DFT results

At the LDA on r2SCAN+rVV10 geometries level, a vacuum-separated Hf0.5Zr0.5O2 (001) slab containing 6 cation planes and constructed from the non-centrosymmetric orthorhombic structure (space group Pca2_1) (polar axis c, Hf and Zr in alternate planes, at -3% biaxial strain, with 1 × (OH⁻ added on the positive face and H⁺ added on the negative face) per 25 Å² cell) (remark: not checked against measurements; rough, as the bare film leaves this phase) shows a reaction energy relative to the bare film per pair of charges added to the surfaces, with uptake of H2O (negative if favorable) of -1.380 eV.
According to r2SCAN on r2SCAN+rVV10 geometries, a freestanding HfO2 membrane with (111) faces and 5 cation layers, derived from the cubic Fm-3m polymorph (with 4 adsorbed H2O per face in a 44 Å² surface unit cell) (remark: the same calculation in r2SCAN+rVV10 missed its lab check; the film left that phase as it relaxed, and what it became depends on the search; the bare film was held to its symmetry) has an adsorption energy per H2O relative to the bare film (negative if favorable) of -1.200 eV.
According to r2SCAN+rVV10, a vacuum-separated ZrO2 (111) slab containing 5 cation planes and constructed from the non-centrosymmetric orthorhombic structure (space group Pca2_1) (P ∥ c, 2 H2O(ads) per face, 46 Å² cell) (remark: this method missed its lab check; includes the effect of the field from its faces' net charge; it may have no barrier to the lower form; only metastable) has an adsorption energy per H2O relative to the bare film (negative if favorable) of -1.462 eV.